First-principles data

When N occupying a subsurface interstitial site under the tetragonal MoSi2(110) surface with mixed Mo/Si termination (1.9 N atoms/nm², lowest-energy site within 2.15 Å below the surface) is calculated with BEEF-vdW on rescaled rev-vdW-DF2 geometries (remark: the same calculation in rev-vdW-DF2 missed its lab check on pure metals; a host atom moved far off its site), the absorption energy (N taken from gaseous NH3 minus 3/2 H2, negative if exothermic) is 1.87 eV and the energy relative to N on the surface is 2.22 eV. We ran r²SCAN on an O atom (bonded to 3 In at 2.05 to 2.07 Å) in In2O3 in the amorphous phase (melt-quench model no. 5, without defects) (remark: such values missed their lab check; a learned potential made the glass) and found that its quadrupole coupling C_Q of ¹⁷O is 6.38 MHz and its field-gradient asymmetry η is 0.27. When the reaction Ga-O + NH3 → Ga-NH2 + H-O of one molecule with one Ga-O bond in Ga2O3 glass (at a typical 2.01 Å bond making Ga–O–Ga angles of 112° and 136°, target Ga bonded to 6 O, leaving O to 3 Ga) is calculated with rev-vdW-DF2 on r2SCAN+rVV10 geometries (remark: the same calculation in r2SCAN+rVV10 missed its lab check on reaction energies; a learned potential made the glass; other bonds change too; the search is unsure in glasses with a metal; includes a lasting rearrangement of the glass), the reaction energy (from the free gas and the empty glass, negative if favourable) is 1.70 eV. We ran r2SCAN on r2SCAN+rVV10 geometries on a Si atom (bonded to 2 H and 2 Cl, and to O of the surface) of intact adsorbed SiH2Cl2 on hydroxylated (001) face of anatase-phase TiO2 bearing 4.7 terminal OH groups per square nanometer (areal coverage of 0.78 per square nanometer) (remark: the real surface's full reconstruction is left out; partly dissociated, with a bond stretched by over 18%) and found that its Bader charge of Si (ground state) is 2.84 e, its Bader charge of Si (with the core hole, counting its charge) is 2.23 e and its adsorbate's gain of Bader electrons with the core hole (which overstates the charge transfer) is 0.34. When a bilayer of GaSe-type Ga2SSe (S-Ga-Ga-Se from the bottom) on GaSe midway between AbbA BaaB and AbbA CbbC stacking (site order bottom to top, uppercase = anion, coherently strained layers) is calculated with optB86b-vdW (remark: not checked against measurements), the electrostatic potential step (vacuum above minus below) is 249.3 mV. We ran r2SCAN+rVV10 on the etch step (*O)3SiF + HCl(g) + NH3(g) → (*O)2SiClF + *OH + NH3(g) (HCl breaking the Si-O back bond, with NH3 as the proton's relay) on amorphous SiO2 with a surface OH concentration of 4.1 × 10¹⁴ cm⁻² (at the Si atom initially bonded to one F (1.58 Å) and three O (1.60, 1.61, 1.63 Å), 1.63 Å bond cleaved, 1.45 nm² surface cell) (remark: this method missed its lab check on barriers; a higher saddle may lie on the way; a proton is already shared or passed in the adsorbed state; one patch of a glass that a learned potential made; one site of one small amorphous model; the reference surface relaxed to a lower form; the saddle covers only a later part of the step; the surface is metastable, as it has a lower form) and found that its activation barrier (from the adsorbed state) is 1.54 eV. When W on Hf's site in HfZrO4 (Pc) (polar orthorhombic phase, Hf and Zr in alternate (001) planes, charge 0, spin 1, about C1 symmetry, nucleus: O with 1 W at 2.09 Å, 2 Zr at 2.16 to 2.27 Å and 1 Hf at 2.23 Å, 2.09 Å from the atom with the most spin) is calculated with HSE06, the principal ¹⁷O hyperfine value (smallest in size) is 0.24 MHz, the principal ¹⁷O hyperfine value (middle in size) is -1.98 MHz, the principal ¹⁷O hyperfine value (largest in size) is 5.16 MHz and the core-polarization part of the isotropic ¹⁷O hyperfine coupling is 1.43 MHz. When the band of the Si-F stretch of F bonded to Si (mixed with the Si-F stretch of F bonded to Ru and Si; the lower in wavenumber of 2 such; one mode per cell) at the reacting site before the step F* + SiF3* → SiF4 (earlier: SiF4 dissociates at its bond to F) on clean Ru(0001) surface (lateral cell size 1.0 nm²) is calculated with r2SCAN+rVV10, the mean length of the stretching bonds is 1.636 Å, the Cartesian force constant between the bond's two atoms (along the bond) is 21.4 eV/Å² and the share of the named motion in the band is 78 %. When bulk diffusion of N in fcc Ir is calculated with r²SCAN (remark: this method missed its lab check), the energy of the substitutional N above the most stable state of N there is 0.93 eV and the energy of the interstitial N above the most stable state of N there is 0.00 eV. We ran optB88-vdW//rev-vdW-DF2 on Al(CH3)2I on aluminum-terminated D0₂₃-structured ZrAl3(110) (remark: the same calculation in rev-vdW-DF2 missed its lab check on binding energies; some starts fell apart, so it may be short-lived) and found that its harmonic free energy of adsorption at 10 Pa (200 °C) is -0.02 eV, its harmonic free energy of adsorption at 10 Pa (300 °C) is 0.27 eV and its harmonic free energy of adsorption at 10 Pa (400 °C) is 0.55 eV. When the reaction Si-N-H* + AlCl3 → Si-N-AlCl2* + HCl (next cycle's ligand exchange; following N-H* + SiCl4 → N-SiCl3* + HCl and then N-SiCl3* + NH3 → N-SiCl2(NH2)* + HCl and then N-SiCl2(NH2)* + NH3 → N-SiCl(NH2)2* + HCl and then N-SiCl(NH2)2* + NH3 → N-Si(NH2)3* + HCl; the grafted Si is bonded to one NH of the surface) on β-Si3N4(0001) functionalized with 6.0 NH2 and 6.0 NH per square nanometer (periodic cell with a 1.50 nm² cross section) is calculated with HSE06-D3(BJ)//r2SCAN+rVV10, the calculated gap of the thin slab with its surface states (before the step) is 4.11 eV, the highest occupied level of the slab (before the step, relative to vacuum) is -4.95 eV, the lowest unoccupied level of the slab (before the step, relative to vacuum) is -0.84 eV, the calculated gap of the thin slab with its surface states (at the transition state) is 4.86 eV, the calculated gap of the thin slab with its surface states (after the step, with any gaseous product gone) is 4.68 eV and the highest occupied level of the slab (after the step, with any gaseous product gone, relative to vacuum) is -5.97 eV. When the gas-phase oxidative addition Rh(hfac)(CO) + N2H4 → Rh(hfac)(NH2)2(CO) (hfac: hexafluoroacetylacetonate) is calculated with ωB97M-V//ωB97X-D3(BJ) (remark: this method missed its lab check on activation energies; spin-contaminated), the activation enthalpy at 298 K (from separated reactants, singlet path) is 35.5 kJ/mol. We ran r²SCAN on VN (Fm-3m) (under (001)[110] shear, all other stress components relaxed) (remark: in r2SCAN the structure is unstable, or nearly so, even before it's strained; run without spin, though a magnetic state lies lower at the highest stress) and found that its strain normal to the plane (at 1.4% shear strain) is 0.0 %, its strain normal to the plane (at 3.5% shear strain) is 0.0 %, its strain normal to the plane (at 7% shear strain) is 0.2 %, its strain normal to the plane (at 10.5% shear strain) is 0.4 %, its strain normal to the plane (at 14% shear strain) is 0.6 % and its strain normal to the plane (at 17.5% shear strain) is 0.9 %. When an O atom (bonded to 1 Ga and 3 Zn; 3.33 Å from the defect) at interstitial H (charge +1; as a hydroxyl; nearest metals Zn at 2.2 Å, Zn at 2.4 Å, Ga at 2.4 Å, In at 2.7 Å and Zn at 2.8 Å) in amorphous InGaZnO_x (In/Ga/Zn molar ratio 1/3/6) is calculated with HSE06 on r2SCAN geometries (remark: such values missed their lab check; a learned potential made the glass), the quadrupole coupling C_Q of ¹⁷O is -2.55 MHz. When F diffusion along the coincidence interface of Mo(110) with Si-terminated 3C-SiC(111) (surface cell ratio 6:5, misorientation 19.5°, ε1 = 2.3% and ε2 = 0.2% in SiC) is calculated with r²SCAN (remark: this method missed its lab check; an idealized interface), the energy of the substitutional F above the most stable state of F there is 0.27 eV and the energy of the interstitial F above the most stable state of F there is 0.00 eV. When vanadium (V, which isn't a vacancy) on Al's site in Al8SbAs7 (F-43m) (an ordered alloy, on the 16e site with 3 As + 1 Sb neighbours at a mean 2.49 Å) is calculated with DD-RSH-CAM (remark: this method missed its lab check on levels), the zero phonon line (hole capture at charge -1) is 1.35 eV, the relaxation energy (hole capture at charge -1) is 0.24 eV, the mean phonon energy (hole capture at charge -1) is 30 meV, the lower bound on the Huang Rhys factor (hole capture at charge -1) is 8.0, the classical barrier to nonradiative capture (hole capture at charge -1) is 1.30 eV and the emission peak if radiative (hole capture at charge -1) is 1.11 eV. When O-site Cl in amorphous Ga-Zn mixed oxide ([Ga]:[Zn] = 1:5) (averaged over sites) is calculated with r²SCAN (remark: a learned potential made the glass; not checked against measurements; some of its traps are shallow in r2SCAN, and may ionise in a larger cell), the transition level below conduction band (+1/-1) is -0.58 eV. We ran PBEsol on HSE06 geometries on silver at an interstitial site (Ag_{i}) in 4H-SiC (4H polytype, charge 0, spin 1/2, about Cs symmetry, nucleus: Si with 3 C at 1.79 to 1.96 Å, 1 Ag at 2.15 Å and 3 Si at 2.44 to 2.55 Å, with the most spin) (remark: this charge is never the stable one; the isotropic part lacks core polarization) and found that its isotropic ²⁹Si hyperfine coupling a is -348 MHz and its axial ²⁹Si hyperfine coupling b (A∥ = a + 2b) is -36.5 MHz. When a vacancy–tin defect pair (V_{Zn}–Sn_{In}) in InGaZnO4 (P2/m) (ordered cation arrangement, at the In site with 6 O nearest neighbours, mean distance 2.19 Å, net magnetization 1 μB in charge state 0 and 0 μB in charge state -1) is calculated with DD-r2SCAN (remark: one charge is never the lowest (negative U); the carrier changes its orbital on the way; from an extrapolated curve; such barriers missed their lab check, and real ones can be far lower), the classical capture barrier from the configuration-coordinate curves (hole capture at charge -1) is 0.02 eV. When an H atom (of a hydroxyl; nearest O at 1.008 and 1.58 Å; its O has Ga at 1.91 Å (which has 4 O), Zn at 1.96 Å (3 O), Zn at 2.18 Å (5 O)) at an O vacancy holding two H (charge +2; as one H on metal and a hydroxyl; the missing O was bonded to 1 Ga and 3 Zn; nearest metals Zn at 1.7 Å, Zn at 2.0 Å, Zn at 2.9 Å, Ga at 3.0 Å and Zn at 3.1 Å) in gallium zinc oxide (amorphous, 1 Ga per 2 Zn) is calculated with r²SCAN (remark: such values missed their lab check, which had only other elements; a learned potential made the glass; includes a lasting rearrangement of the glass), the quadrupole coupling C_Q of ²H is 0.176 MHz and the field-gradient asymmetry η is 0.07. When carbon at an interstitial site (C_{i}) in InP (most stable configuration on the diffusion path) is calculated with r²SCAN (remark: this method missed its lab check), the relaxation volume (charge 0) is 15.7 Å³. When Na migration by the interstitial mechanism in ZrSi2 (Cmcm) (axes c < a < b) is calculated with r²SCAN, the Bader charge of Na (in the lowest state) is 0.72 e, the magnetic moment of Na (in the lowest state) is 0 μB, the relaxation volume (in the lowest state) is 20.4 Å³, the shortest Na-Si distance (in the lowest state) is 2.46 Å and the shortest Na-Zr distance (in the lowest state) is 2.65 Å. When the reaction MoCp2Cl2* → Mo(cyclo[CCHCHCHCH])CpCl2* + H* on Mo(110) precovered with 11.4 O per nm² (simulation cell of 1.75 nm² in the surface plane) is calculated with harmonic transition-state theory on RPBE//rev-vdW-DF2 (remark: the layer has a lower arrangement that the search missed; the layer rearranges into a higher form than its reference, and a lower one may exist; may be too fast, as any rise to the separated fragments isn't counted), the log10 of the forward rate constant in s⁻¹ (200 °C) is -6.1, the log10 of the forward rate constant in s⁻¹ (300 °C) is -2.9 and the log10 of the forward rate constant in s⁻¹ (400 °C) is -0.6. We ran ωB97X-D3(BJ) on the reactant complex of the gas-phase ligand exchange Ta((CH3)3CN)(N(CH3)2)3 + Al(CH3)2Cl → Ta((CH3)3CN)(N(CH3)2)2Cl + Al(N(CH3)2)(CH3)2 (S = 0) and found that its Al-N distance (bond that the reaction forms) is 4.04 Å and its Al-N Mayer bond order (bond that the reaction forms) is 0.00.